## silver copper vanadium fluoride Ag8CuV7F48 in C2/m
HSE06 results
calculated band gap: 0.0 eV

## barium platinum gallium oxide BaPtGaO in P4/nmm
r2SCAN results
calculated band gap: 0.0 eV

## copper thorium titanium oxide Cu2ThTi2O7 in C2/m
DD-r2SCANH with spin-orbit coupling results
calculated band gap: 2.2 eV

## Li5CoN3 in Pmmn
r2SCAN results
calculated band gap: 0.5 eV

## europium titanium tungsten sulfide EuTiW17S35 in P3m1
r2SCAN+rVV10 results
calculated band gap: 0.0 eV

## Cu3AsSe4 in I-42m
HSE06 results
calculated band gap: 0.0 eV
lab value: band gap 0.88 eV (298 K)

## Zn4O(SeO4)3 in F-43c
HSE06 results
calculated band gap: 5.5 eV

## Nb3Se2S4 in P4_2/n
PBEsol results
calculated band gap: 0.0 eV

## NaAcOTe in P4/nmm
r2SCAN+rVV10 results
calculated band gap: 2.8 eV

## sodium thallium vanadium oxide Na2TlVO4 in I-42m
r2SCAN results
calculated band gap: 3.5 eV

## Ga3AsS3 in Cm
HSE06 results
calculated band gap: 2.1 eV

## magnesium zirconate in R-3
r2SCAN results
calculated band gap: 5.1 eV

## SrZrN2 in R-3m
HSE06 results
calculated band gap: 1.2 eV

## silver zinc aluminum oxide AgZn6Al17O32 in P-42m
G0W0 with spin-orbit coupling results
calculated band gap: 5.1 eV

## Mg4MnO5 in I4/m
r2SCAN+rVV10 results
calculated band gap: 2.6 eV

## Sr3CdB8S16 in P2
HSE06 results
calculated band gap: 2.8 eV

## magnesium titanium oxide MgTiO2 in P-6m2
HSE06 results
calculated band gap: 1.5 eV

## Sr8HfIr4Ta3O24 in P-1
r2SCAN results
calculated band gap: 0.0 eV

## Lu2HgSe2S2 in R-3m
HSE06 results
calculated band gap: 2.1 eV

## La2TaO5(OH) in P2_1
HSE06 results
calculated band gap: 5.9 eV

## lead uranate in Pbcm
r2SCAN results
calculated band gap: 1.7 eV

## W8Sb16O47S in P1
HSEsol results
calculated band gap: 2.0 eV

## barium zinc oxide Ba4ZnO5 in Imm2
HSE06 results
calculated band gap: 2.6 eV

## TiV4O12 in R-3
HSE06 results
calculated band gap: 3.0 eV

## CsScO2 in R-3m
r2SCAN results
calculated band gap: 2.7 eV

## MgHgTe2 in R3m
HSEsol results
calculated band gap: 1.0 eV

## bismuth arsenate in P2_1/m
HSE06 results
calculated band gap: 4.9 eV

## intermetallic Pd5Cu4Be9 in P4/mmm
HSE06 results
calculated band gap: 0.0 eV

## RbLiAl8V2O18 in P-3m1
r2SCAN results
calculated band gap: 3.4 eV

## Cd(NH3)F2·H2O in Cm
HSE06 results
calculated band gap: 5.4 eV

## KNaSb(AsF6)F4 in P1
HSE06 results
calculated band gap: 4.9 eV

## IrPS in P213
HSE06 results
calculated band gap: 2.7 eV